With r2SCAN+SOC, we obtain for the Re-Rh compound ReRh2 [Cmcm, no. 63] (at 5 GPa) a theoretical band gap of 0.0 eV.

With mBJ, we obtain for magnesium zinc oxide (Mg2ZnO3) [Immm, no. 71] a theoretical band gap of 4.7 eV.